NbZrHfSe6 (No. 156), on the lattice of HfZrNbS6 by vdW-DF2 → DOS near E_F (about ±0.2 eV) 0.364 states/eV per atom